Relaxed structures from a DFT study of interstitial H near the interface of HfO2 on Ga-terminated GaAs(001)

They can include metastable forms and reference structures, such as a clean host or a free molecule. Learned potentials proposed many of the starting structures, and made any amorphous part.

A periodic cell (As80Ga96H5Hf76O174, charge -1), relaxed in HSE06:
431
Lattice="11.3358 11.3358 0 -11.3358 11.3358 0 0.2078 -0.655 27.7449" pbc="T T T"
Ga -5.832 8.331 0.23
Ga 3.321 10.798 0.198
Ga -7.988 10.862 0.203
Ga 8.199 11.239 0.178
Ga -3.022 11.685 0.234
Ga 5.377 8.195 0.274
Ga 6.013 14.137 0.289
Ga -0.379 2.994 0.375
Ga -5.421 13.999 0.441
Ga -0.249 14.367 0.368
Ga 2.505 16.863 0.434
Ga 2.459 5.49 0.474
Ga 0.405 8.154 0.597
Ga 0.413 19.477 0.573
Ga -2.675 5.585 0.788
Ga -2.626 16.886 0.755
As -4.146 9.771 1.538
As 4.472 12.608 1.522
As 7.151 9.517 1.632
As -7.002 12.61 1.663
As 9.755 12.613 1.655
As 4.195 18.229 1.737
As 4.147 6.777 1.814
As -9.688 9.827 1.762
As 1.653 9.82 1.795
As -1.392 12.696 1.752
As 1.269 4.004 1.895
As 1.389 15.358 1.891
As -4.173 15.468 1.936
As -4.231 4.2 1.968
As -1.217 7.033 2.02
As -1.188 18.329 2.016
Ga 5.824 11.118 3.015
Ga 0.024 22.581 3.027
Ga -5.543 11.164 3.073
Ga 0.119 11.24 3.102
Ga 3.024 13.932 3.073
Ga -2.754 8.522 3.178
Ga -8.458 13.966 3.151
Ga 8.529 14.018 3.247
Ga -5.656 16.869 3.249
Ga -2.767 19.717 3.247
Ga 2.894 19.678 3.238
Ga -5.667 5.637 3.252
Ga 2.89 8.312 3.259
Ga -2.742 14.039 3.288
Ga 0.075 5.521 3.397
Ga 0.131 16.84 3.382
As -4.178 7.048 4.594
As -6.983 9.796 4.568
As 4.366 9.784 4.551
As -1.298 9.873 4.6
As -9.895 12.579 4.559
As -4.181 12.577 4.602
As 1.545 12.614 4.553
As 7.131 12.554 4.589
As -7.055 15.405 4.612
As 4.305 15.444 4.589
As -4.189 18.269 4.638
As -1.318 21.172 4.575
As -1.399 4.09 4.691
As 1.516 6.945 4.736
As -1.343 15.439 4.717
As 1.542 18.291 4.723
Ga 0.079 2.677 6.028
Ga -2.811 5.567 6.034
Ga -5.588 8.419 6.035
Ga 0.065 8.405 6.048
Ga 5.75 8.389 6.017
Ga -8.448 11.179 5.985
Ga -2.729 11.237 6.044
Ga 2.927 11.172 5.989
Ga 8.599 11.221 6.02
Ga -5.593 14.014 6.011
Ga 0.137 14.01 6.027
Ga 5.751 14.03 5.991
Ga 0.068 19.742 6.031
Ga 2.94 5.513 6.086
Ga -2.791 16.863 6.08
Ga 2.953 16.854 6.082
As 1.496 4.088 7.44
As -1.367 6.976 7.432
As -4.164 9.82 7.44
As 7.172 9.801 7.423
As -7.018 12.602 7.403
As 4.339 12.615 7.403
As -1.353 18.313 7.435
As -1.329 1.286 7.471
As -4.193 4.123 7.466
As -6.974 6.974 7.472
As 4.358 6.964 7.468
As -9.844 9.794 7.476
As 1.505 9.798 7.472
As -1.302 12.637 7.471
As -4.195 15.433 7.488
As 1.516 15.438 7.453
Ga 2.955 2.704 8.83
Ga 0.067 5.53 8.805
Ga -2.778 8.388 8.848
Ga 8.564 8.389 8.843
Ga -5.588 11.23 8.847
Ga 5.761 11.224 8.836
Ga 2.97 14.043 8.835
Ga 0.074 16.872 8.814
Ga 0.076 -0.121 8.909
Ga -2.737 2.712 8.887
Ga -5.576 5.565 8.908
Ga 5.755 5.558 8.91
Ga -8.418 8.373 8.895
Ga 2.925 8.369 8.892
Ga 0.086 11.212 8.905
Ga -2.728 14.041 8.899
As 1.495 6.884 10.241
As 1.567 1.314 10.261
As 4.326 4.117 10.293
As -1.315 4.16 10.29
As -4.163 7.01 10.318
As 7.173 7.011 10.305
As -6.974 9.819 10.287
As -1.404 9.801 10.276
As 4.372 9.817 10.281
As 9.93 9.8 10.284
As -4.173 12.619 10.293
As 1.573 12.649 10.256
As 7.171 12.612 10.289
As -1.319 15.507 10.294
As 4.334 15.465 10.296
As 1.488 18.231 10.257
Ga 0.21 2.781 11.646
Ga 0.018 8.3 11.561
Ga 0.204 14.114 11.629
Ga 0.004 19.639 11.588
Ga 2.889 5.495 11.736
Ga -2.725 5.599 11.703
Ga -8.36 11.261 11.706
Ga 2.976 11.253 11.697
Ga -5.565 14.058 11.704
Ga 5.774 14.053 11.688
Ga 2.893 16.843 11.739
Ga -2.739 16.945 11.707
Ga -5.566 8.449 11.756
Ga 5.778 8.444 11.754
Ga -2.859 11.153 11.772
Ga 8.487 11.153 11.786
As -1.234 1.327 12.906
As -9.826 9.694 12.862
As 1.509 9.683 12.851
As -1.249 12.665 12.887
As 4.339 6.973 13.041
As -4.153 4.196 13.108
As -7.001 6.989 13.063
As -4.169 15.557 13.119
As -1.355 6.998 13.156
As -6.952 12.694 13.19
As 4.385 12.693 13.174
As 1.518 15.433 13.248
As -1.392 18.344 13.181
As 1.521 4.103 13.271
As -4.276 9.801 13.35
As 7.07 9.787 13.36
Ga -0.162 10.871 14.059
Ga 11.189 10.877 14.095
Ga -2.73 13.973 14.237
Ga -2.722 2.622 14.259
Ga 2.799 8.285 14.377
Ga 2.766 19.612 14.397
Ga 5.576 5.488 14.509
Ga 0.284 5.839 14.522
Ga 5.584 16.797 14.47
Ga 0.264 17.154 14.485
Ga 3.265 14.315 14.638
Ga 3.274 2.986 14.665
Ga -2.617 8.494 14.663
Ga 8.706 8.495 14.747
Ga -5.331 11.654 14.729
Ga 6.021 11.66 14.693
O -1.512 9.947 14.943
O -3.769 12.634 14.911
O 7.61 12.588 14.921
O 9.836 9.945 14.971
O 1.672 6.963 15.083
O 1.6 18.326 15.061
O 4.298 4.388 15.337
O 4.28 15.727 15.298
H 3.387 9.261 15.424
H -8.031 9.292 15.462
O 0.569 11.215 15.72
O -10.732 11.197 15.757
O -2.285 2.971 16.05
O -2.27 14.318 16.021
O -5.363 6.03 16.181
O 5.936 6.104 16.214
O -8.197 13.322 16.164
O 3.12 13.372 16.169
O -0.252 5.446 16.272
O -3.076 7.761 16.327
O -0.2 16.747 16.253
O 8.202 7.812 16.421
O -0.389 8.13 16.485
O -5.478 12.12 16.54
O 5.837 12.183 16.486
O -0.473 19.424 16.518
O -5.836 9.03 16.732
O 5.499 9.129 16.886
Hf -0.843 10.185 16.947
Hf 10.505 10.181 16.969
Hf 1.671 12.249 17.017
Hf -3.478 12.806 17.005
Hf 7.846 12.787 17.03
O 0.789 2.764 17.148
Hf 1.451 7.036 17.145
Hf -9.636 12.246 17.066
Hf 1.355 18.299 17.134
O 3.426 18.548 17.072
O 3.507 7.281 17.212
O -2.555 11.146 17.195
O 3.341 11.121 17.163
O 8.789 11.148 17.213
O 0.773 14.087 17.16
Hf -0.916 3.816 17.291
Hf 4.241 5.272 17.291
O -7.954 11.104 17.319
Hf -0.922 15.156 17.292
Hf 4.231 16.566 17.254
Hf -4.876 7.54 17.437
O 2.211 5.156 17.636
Hf 6.386 7.581 17.55
O 2.208 16.453 17.638
Hf -7.574 9.191 17.726
O 1.663 20.294 17.747
O 1.718 8.996 17.809
Hf -1.571 7.316 17.863
Hf 3.805 9.353 17.939
Hf 4.565 12.705 17.97
Hf -6.743 12.775 18.014
Hf -1.632 18.688 17.951
O 0.055 0.285 18.202
O 0.062 11.601 18.182
O -2.063 5.312 18.3
O -7.266 14.827 18.284
O 4.095 14.805 18.271
O -2.075 16.654 18.303
O -2.116 13.665 18.532
O -2.157 2.338 18.567
O -4.724 13.425 18.575
O -6.01 6.142 18.674
O -1.026 9.146 18.732
O 6.562 13.285 18.651
O 5.347 6.057 18.759
O 0.229 6.944 18.847
O -1.019 20.509 18.761
Hf 1.982 3.578 18.878
O -3.396 7.812 18.858
O 2.507 12.851 18.949
Hf 1.985 14.869 18.862
O 0.192 18.261 18.884
O 7.901 7.823 18.958
O -8.869 12.905 18.981
O -0.068 3.873 19.199
O 4.909 11.134 19.184
O -0.062 15.223 19.187
O -6.37 8.568 19.291
O 5.033 8.439 19.41
O -6.383 11.559 19.502
Hf 0.886 8.947 19.68
Hf 0.918 20.338 19.663
Hf -0.747 12.463 19.825
Hf -0.736 1.148 19.862
O -8.611 10.114 20.048
O 2.536 18.693 20.012
O 2.544 7.339 20.116
O 2.723 10.059 20.057
Hf -1.707 4.73 20.195
Hf -1.711 16.052 20.195
Hf -3.672 13.479 20.296
Hf 7.664 13.474 20.319
O -2.513 11.795 20.393
Hf -6.832 6.823 20.518
O 8.837 11.815 20.456
O 2.298 4.61 20.609
Hf 4.528 6.748 20.604
O 2.273 15.94 20.562
O 0.234 10.74 20.666
O 0.222 22.101 20.666
O -3.625 4.149 20.802
Hf -3.386 8.101 20.8
Hf 4.881 9.968 20.837
Hf -6.475 10.055 20.78
Hf 7.927 8.053 20.906
O -3.607 15.461 20.869
O 0.806 13.214 21.013
O -1.597 14.079 21.049
O 0.793 1.901 21.069
O -1.609 2.78 21.091
O -2.077 6.558 21.087
Hf -9.014 11.805 21.145
Hf 2.292 11.757 21.143
O -2.068 17.874 21.12
O -4.553 9.734 21.232
O 5.017 16.178 21.244
O 5.051 4.755 21.349
O -4.882 6.876 21.28
O 6.78 9.706 21.32
O 6.457 6.799 21.402
Hf 1.428 17.739 21.448
O 0.437 8.17 21.532
O -0.187 16.415 21.537
O 0.481 19.548 21.496
O -0.182 5.119 21.554
Hf 1.472 6.4 21.553
O -2.076 9.416 21.616
O 9.249 9.414 21.648
O 3.517 13.549 21.672
O 6.728 12.502 21.809
O -4.539 12.55 21.831
O -7.844 13.528 21.754
O -6.946 8.377 21.942
O 4.425 8.346 22.03
O 4.13 11.276 22.132
O -7.196 11.256 22.211
Hf 3.415 15.438 22.204
Hf 3.409 4.082 22.273
Hf -3.259 10.98 22.257
Hf 8.076 10.97 22.305
Hf -4.661 5.052 22.362
Hf -0.06 14.455 22.429
O 3.207 17.591 22.387
Hf -0.076 3.155 22.466
O 3.25 6.225 22.482
Hf -4.639 16.299 22.484
Hf -0.263 9.866 22.632
Hf -0.254 21.212 22.618
O -9.718 10.785 22.745
O 1.621 10.758 22.769
Hf -1.3 6.356 23.084
Hf -1.292 17.619 23.115
O 1.629 3.912 23.242
O -1.429 11.524 23.152
O 9.899 11.541 23.164
O 1.656 15.201 23.188
O -3.359 6.32 23.314
Hf 4.721 12.827 23.336
Hf -6.659 12.801 23.435
O 6.382 14.524 23.434
O -3.347 17.612 23.392
O -1.437 15.534 23.515
O 0.706 17.745 23.483
O -1.42 4.295 23.561
O 0.682 6.468 23.566
O -5 14.399 23.614
O -1.252 8.351 23.728
O -1.167 19.638 23.714
Hf -7.207 7.689 23.832
O 0.313 2.001 24.041
O -5.797 5.705 23.999
Hf 4.231 7.69 23.961
O 0.342 13.309 24.014
O 5.578 5.652 24.088
O 7.696 10.232 24.098
O -3.728 10.318 24.056
O 3.886 3.416 24.223
O 3.925 14.778 24.159
O -5.316 8.046 24.545
O -7.012 9.781 24.461
O 4.378 9.835 24.48
O -8.38 12.464 24.537
O 3.02 12.466 24.476
O 2.256 19.659 24.5
O 2.339 8.317 24.585
Hf -8.948 10.4 24.702
Hf 2.456 10.404 24.721
O 5.995 12.19 24.747
O 0.174 21.601 24.749
O 6.062 8.008 24.781
O 0.156 10.21 24.775
O -5.471 12.058 24.882
Hf 1.899 2.929 25.101
Hf -0.765 12.032 25.14
Hf 1.942 14.255 25.053
Hf -0.82 0.729 25.153
Hf 7.123 13.876 25.2
O 3.315 17.525 25.206
O -2.223 2.205 25.278
O 3.38 6.151 25.286
O -1.716 6.351 25.293
Hf -3.957 6.604 25.256
Hf -5.181 9.891 25.297
O -2.198 13.453 25.3
Hf -4.203 13.687 25.342
O -1.614 17.541 25.264
Hf 1.438 6.598 25.444
Hf 6.238 9.992 25.388
Hf -3.903 17.861 25.369
Hf 1.363 17.906 25.389
O -3.57 4.496 25.475
Hf -1.445 15.525 25.55
O -3.534 15.699 25.53
O 0.635 15.886 25.54
Hf -1.469 4.317 25.585
O 0.606 4.601 25.6
Hf -1.417 8.782 25.638
Hf 4.712 16.113 25.642
Hf -1.367 20.14 25.61
Hf 4.757 4.69 25.713
O -3.359 8.404 26.104
O 8.174 8.238 26.198
O 0.517 13.134 26.44
O 0.473 1.804 26.463
O 9.663 10.644 26.495
O -1.748 10.665 26.477
O 5.675 14.499 26.526
O 0.11 7.921 26.575
O -8.883 10.626 26.624
O 2.441 10.687 26.63
O 3.082 15.24 26.616
O 0.132 19.256 26.551
O 3.083 3.866 26.67
O -5.49 6.286 26.666
O -5.601 14.386 26.66
O 5.89 6.129 26.762
O 6.861 10.864 27.046
O 4.766 8.965 27.21
O -6.262 9.28 27.188
O -4.029 12.24 27.224
H 7.571 13.095 27.238
H -3.105 5.923 27.495
O 1.761 6.284 27.549
H -3.057 17.231 27.477
O 1.751 17.609 27.503
O -1.34 3.739 27.578
O -1.281 15.039 27.573
